Computed values

| Compound | Symmetry | System | Method | Remark | Result |
|---|---|---|---|---|---|
| YPt2Al | R-3m | - | PBEsol | - | average DOS within approximately ±0.4 eV of the Fermi level 0.462 states/eV per atom |
| LaY4Bi4Sb | Immm | - | r2SCAN | - | average DOS within approximately ±0.4 eV of the Fermi level 0.129 states/eV per atom; enthalpy of mixing ΔH_mix from the Immm end members La5Bi4Sb and Y5Bi4Sb 10.76 meV per atom |
| TiTa6Nb2 | P-3m1 | Hf substituting for Nb, 1 in 8 | HISS | - | average DOS within approximately ±0.4 eV of the Fermi level 0.992 states/eV per atom |
| Sr3Al2SnGe | Imm2 | neutral Ge vacancy, 35-atom cell | PBEsol | - | average DOS within approximately ±0.4 eV of the Fermi level 0.442 states/eV per atom |
| LaZnGa3 | I4mm | point defect Li_Ga (5-fold site), 1 in 15 | HSE06 | - | average DOS within approximately ±0.4 eV of the Fermi level 0.244 states/eV per atom |
| Sc5PtAu4 | P4/mmm | point defect Ti_Sc (site 2 of 3), 1 in 20 | r2SCAN | - | average DOS within approximately ±0.4 eV of the Fermi level 0.738 states/eV per atom |
| RuIrNi2Al4 | R-3m | neutral point defect Al_Ir, 32-atom cell | AM05 | - | average DOS within approximately ±0.4 eV of the Fermi level 0.456 states/eV per atom |
| filled skutterudite LaRu4As12 | Im-3 | - | HSE06 | - | average DOS within approximately ±0.4 eV of the Fermi level 0.270 states/eV per atom |
| Hf3ZrSe7Te | P3m1 | - | revTPSS | - | average DOS within approximately ±0.4 eV of the Fermi level 0.183 states/eV per atom |
| La2PdCuGe2 | P-6m2 | neutral point defect V_Ge (next to 3 Pd), 24-atom cell | rev-vdW-DF2 | doubtful: the cell's symmetry or starting geometry may have kept it from a lower structure | average DOS within approximately ±0.4 eV of the Fermi level 0.575 states/eV per atom |
| Hf2NbTi2C5 | R-3m | neutral Ti vacancy, 40-atom cell | PBEsol | - | average DOS within approximately ±0.4 eV of the Fermi level 0.262 states/eV per atom |
| PtTa2Se6 | - | neutral point defect V_Se (site 1 of 3) in a sheet, 27-atom cell | PBEsol | - | average DOS within approximately ±0.4 eV of the Fermi level 0.273 states/eV per atom |